InGa5As6 (R3) by SevenNet-0 (machine-learned potential) -> volume 24.7 Å³/atom
HgMg7S6Se2 (Cm) by HSE06 -> computed smallest direct gap 2.838 eV
Ru4IrNi3 (Fmm2), -2% biaxial strain in the (010) plane by PBEsol -> density of states within about 0.2 eV of the Fermi level 1.330 states/eV per atom, energy relative to the unstrained cell 18.72 meV/atom, mean in-plane stress, positive in tension -11.94 GPa
GeC7 (P-43m) by LAK -> hole mass (harmonic mean over directions) 0.336 m_e
WNbTe4, freestanding sheet by PBEsol -> density of states within about 0.2 eV of the Fermi level 0.300 states/eV per atom
AlInN2 (R-3m), +2.25% uniaxial strain along [0001], other dimensions held by LDA -> lowest optical phonon at the zone centre (negative if imaginary) 173.8 cm⁻¹, mean electronic relative permittivity 7.346
BaCu2O2 (I41/amd), -1.5% biaxial strain in the (100) plane by PW91 -> mean electron effective mass 0.35 m_e
Sb (Pm-3m) by PBE+SOC (remark: doubtful) -> density of states within about 0.2 eV of the Fermi level 0.509 states/eV per atom